Calculated properties

formula  case  method  remark  result
hydroxylated α-Al2O3 (0001) facet with bridge-bonded OH at a surface concentration of 15.3/nm²  Si atom (in a molecule with no bond to the surface; bonded to 3 O and C) of intact adsorbed SiPh(OMe)3, 0.73 nm⁻² coverage  r2SCAN ΔSCF on r2SCAN+rVV10 geometries  not checked against measurements  ΔBE(Si 2p3/2) referenced to Si with 3 O neighbors and one C neighbor in gaseous SiPh(OMe)3 -0.16 eV; initial-state part of the Si 2p3/2 shift (relative to Si bonded to 3 O and C in gaseous SiPh(OMe)3) 0.56 eV; final-state (screening) part of the Si 2p3/2 shift (relative to Si bonded to 3 O and C in gaseous SiPh(OMe)3) -0.72 eV
Ru(0001)-p(2×2)-O (θ = 1/4, hcp sites)  Si atom (bonded to 3 O and C) of intact adsorbed Si(nPr)(OMe)3, 0.57 nm⁻² coverage  RPBE ΔSCF on r2SCAN+rVV10 geometries  not checked against measurements  core-level Si 2p3/2 binding-energy shift (relative to Si bonded to 3 O and C in gaseous Si(nPr)(OMe)3, after adding the adsorbate-free surface's work function) 0.22 eV
clean (111) surface of iridium  Si atom (in C8H20N2Si; bonded to 2 N, and to 2 Ir of the surface) of reacted SiH2(NHtBu)2 (split into C8H20N2Si (on Ir) and 2 × H (on Ir)), 0.63 nm⁻² coverage  PBEsol ΔSCF on r2SCAN+rVV10 geometries  not checked against measurements; other products may be lower  core-level Si 2p3/2 binding-energy shift (relative to Si bonded to 2 H and 2 N in gaseous SiH2(NHtBu)2, after adding the adsorbate-free surface's work function) -0.58 eV
clean hexagonal La2O3(0001)  Si atom (in Cl3Si; bonded to 3 Cl, and to O of the surface) of reacted SiCl4 (split into Cl3Si (on La and O) and Cl (on La)), 0.83 nm⁻² coverage  r2SCAN ΔSCF on r2SCAN+rVV10 geometries  not checked against measurements; other products may be lower; a little less sure, as it converged slowly  ΔEB(Si 2p3/2) relative to Si bound to 4 Cl in SiCl4(g) -2.01 eV; electronic relaxation part of the silicon 2p3/2 XPS shift, referenced to Si attached to 4 Cl in SiCl4 vapour -0.98 eV
clean β-Si3N4(0001) surface  Si atom (in H6NSi3; bonded to 2 H and N, and to N of the surface; Si-N 1.76 Å, Si-surface N 1.78 Å; one of 2 alike) of reacted trisilylamine (split into H6NSi3 (on N and Si) and 3 × H (on Si)), 0.67 nm⁻² coverage  r2SCAN ΔSCF on r2SCAN+rVV10 geometries  not checked against measurements; the surface is metastable, as it has a lower form; other products may be lower  Si 2p3/2 binding energy shift relative to Si bonded to 3 H and N in gas-phase SiH3(NSi2H6) 0.28 eV; initial-state effect on the Si 2p3/2 BE shift relative to the Si atom bonded to 3 H and N in SiH3(NSi2H6) vapor 1.68 eV; final-state (screening) contribution to the Si 2p3/2 core-level shift relative to Si bonded to 3 H and N in gaseous SiH3(NSi2H6) -1.40 eV
hydroxylated monoclinic ZrO2(-111), with 4.5 bridging OH per nm²  Si atom (bonded to 3 Cl and Si) of intact adsorbed Si2Cl6, coverage 0.75 per nm²  r2SCAN ΔSCF on r2SCAN+rVV10 geometries  not checked against measurements; partly dissociated, with a bond stretched by over 18%; a bond of the surface opens  Si 2p3/2 BE shift (reference: Si attached to Si and 3 Cl in Si2Cl6 vapor) -2.50 eV; initial-state Si 2p3/2 binding energy shift with respect to Si bound to 3 Cl and another Si in gaseous Si2Cl6 -1.50 eV; Si 2p3/2 BE shift due to final-state effects (ref. Si bound to 3 Cl and Si in Si2Cl6 vapour) -1.00 eV
bare (110) face of GaAs  Si atom (in Cl5Si2; bonded to 2 Cl and Si, and to As of the surface) of reacted Si2Cl6 (split into Cl5Si2 (on As) and Cl (on Ga)), 0.74 nm⁻² coverage  HSE06 ΔSCF on r2SCAN+rVV10 geometries  not checked against measurements; other products may be lower  Si 2p3/2 BE shift (reference: Si attached to Si and 3 Cl in Si2Cl6 vapor) -2.19 eV
clean (110) surface of molybdenum  Si atom (bonded to 3 O and C) of intact adsorbed Si(nPr)(OMe)3, 0.65 nm⁻² coverage  RPBE ΔSCF on r2SCAN+rVV10 geometries  not checked against measurements; at best metastable, as a reacted form is lower  core-level Si 2p3/2 binding-energy shift (relative to Si bonded to 3 O and C in gaseous Si(nPr)(OMe)3, after adding the adsorbate-free surface's work function) 0.61 eV